NaPtO5S (#15) / r2SCAN / mh* (∥ c) 0.55 m_0 / effective mass of holes in the b direction 32 m_0 / hole effective mass along a* 38 m_0
RaPoO3 (#11) / r2SCAN+rVV10 / hole eff. mass (a direction) 0.19 m_0 / effective hole mass along the ab-plane normal 13 m_0 / effective mass of holes in the b direction 13 m_0
SnK2TeO6 (#146) / r2SCAN / basal-plane hole effective mass 16 m_0 / mh* (∥ c) 19 m_0
Ra3Ti3O8 (P-1) / r2SCAN+U / hole effective mass mh* at 10° from [010] 0.69 m_0 / m* of holes at 10° from the normal to (001) 5.3 m_0 / mh* (13° from a*) 10 m_0